DFT results

Crystal & System & Functional & Remark & Result \\
\hline
the gas-phase dissociative ionization e⁻ + W(SiMe3)F5 → W(SiMe3)F4 + F⁺ + 2 e⁻ & - & B2GP-PLYP-D3(BJ)//ωB97X-D3(BJ) & not checked against measurements & 0 K thermochemical limit for the reaction 21.65 eV \\
CoSi2(110) slab with Co/Si termination and a CH2CHCH2 adsorbate layer & periodic surface cell of 1.21 square nanometres & r2SCAN+rVV10//rev-vdW-DF2 & not checked against measurements & mean formation energy per adsorbate at 0.8 per nm², against CH4(g) and H2(g) 2.26 eV; mean formation energy per adsorbate at 1.6 per nm², against CH4(g) and H2(g) 2.33 eV; mean formation energy per adsorbate at 2.5 per nm², against CH4(g) and H2(g) 2.37 eV; mean formation energy per adsorbate at 3.3 per nm², against CH4(g) and H2(g) 2.39 eV; mean formation energy per adsorbate at 4.9 per nm², against CH4(g) and H2(g) 2.64 eV; mean formation energy per adsorbate at 6.6 per nm², against CH4(g) and H2(g) 3.18 eV \\